Within LAK on r2SCAN geometries, a Ga atom (bonded to 4 O at 1.79 to 1.88 Å) in a-InGaZnO₄ (pristine structure from quench run 1) (remark: such values missed their lab check; a learned potential made the glass; the sign means little, as η is near 1) is found to have a quadrupole coupling C_Q of ⁷¹Ga of -21.4 MHz.